Computed values

According to HISS, the (11-20) surface of RbGaSbH (space group P3m1) (10.9 Å film) has a calculated lowest direct bandgap of 2.383 eV.
According to LDA, the (100) surface of Cu2SiSSe2 (space group Cmc21) (5.7 Å film) has a calculated lowest direct bandgap of 1.736 eV.
According to HSE06, the (11-20) surface of KBiSSe (space group R3m) (8.3 Å film) has a calculated lowest direct bandgap of 2.643 eV.
At the r²SCAN+SOC level, IrKS₂ (space group P3̄m1) shows a calculated lowest direct bandgap of 1.693 eV.
At the HSEsol level, a sheet of LaHBr₂ (space group P6₃/mmc) (3 layers) shows a calculated lowest direct bandgap of 4.958 eV.
According to LDA, CdK₂CsF₅ (010) (space group Immm) (9.6 Å film) has a calculated lowest direct bandgap of 3.118 eV.
According to rVV10, a sheet of V₂BaF₁₂ (space group P1) (2 layers) has a calculated lowest direct bandgap of 2.933 eV.
According to HSE12s, BaH₄O₂Br₂ (001) (space group C2/c) (11.4 Å film) has a calculated lowest direct bandgap of 5.660 eV.
At the r2SCAN level, a sheet of ZrTeSe₄ (space group P2/m) (2 layers) shows a calculated lowest direct bandgap of 1.128 eV.
At the r²SCAN+D3(BJ)-ATM+SOC level, Zr₂N₂O (space group I4/mmm) shows a calculated lowest direct bandgap of 2.373 eV.
According to HSE06, OsSrO₃ (001) (space group C2/m) (12.3 Å film) has a calculated lowest direct bandgap of 0.667 eV.
At the HSEsol level, the (100) surface of Pb3Sn2SSe4 (space group I4/mmm) (8.5 Å film) shows a calculated lowest direct bandgap of 1.328 eV.